DFT results

Formula & Space group & System & Method & Result \\
\hline
MgZnSiO4 & Imma & - & PET-OMat-S+D3(BJ) (machine-learned potential) & minimum optical phonon frequency ω_min at the Γ point (imaginary modes negative) 163.2 cm^-1; lattice thermal conductivity (κ_xx + κ_yy + κ_zz)/3 at 300 K 13.82 W/mK; lattice thermal conductivity (κ_xx + κ_yy + κ_zz)/3 at 300 K with one isotope per element 14.19 W/mK \\
Au2 Ca1 Mg1 & P4/mmm & under +1.2% shear between [100] and [001] & r2SCAN & minimum optical phonon frequency ω_min at the Γ point (imaginary modes negative) 59.14 cm^-1 \\
Cu1 Tl5 Y1 & P4/mmm & - & LDA & minimum optical phonon frequency ω_min at the Γ point (imaginary modes negative) 45.54 cm^-1 \\
ordered Zr2Se0.5S0.5 & P-6m2 & - & PBEsol & minimum optical phonon frequency ω_min at the Γ point (imaginary modes negative) 77.96 cm^-1; e-ph resistivity at 300 K (I ∥ ab) 77.16 μΩ cm; phonon contribution to the c-axis resistivity at 300 K 107.3 μΩ cm; electron-phonon mass enhancement parameter λ 0.424; electron MFP at 300 K 3.548 nm \\
Al2 In2 P3 Sb1 & R3m & - & PBEsol & minimum optical phonon frequency ω_min at the Γ point (imaginary modes negative) 40.86 cm^-1 \\
Al6 As2 P3 Sb1 & Cm & at the lattice parameters of Ga6P3SbAs2 & r2SCAN & minimum optical phonon frequency ω_min at the Γ point (imaginary modes negative) 64.33 cm^-1 \\
Cu5 Ir2 & C2/m & - & PBEsol & minimum optical phonon frequency ω_min at the Γ point (imaginary modes negative) 99.72 cm^-1 \\
A15 Mo3Sn & Pm-3n & (110)-plane biaxial strain: -1.6% & HSE06 & minimum optical phonon frequency ω_min at the Γ point (imaginary modes negative) 108.2 cm^-1 \\